Computed values

## c-BN, substitutional vanadium impurity at the B site, charge 0, spin 1, about Td symmetry, nucleus: V with 4 N at 1.83 Å, part of the defect and with the most spin
HSE06 results
remark: transition-metal guests' couplings missed their lab check; the orbital term is left out, and may be large
vanadium-51 axial hyperfine parameter b (with A∥ = a + 2b): 0.00 MHz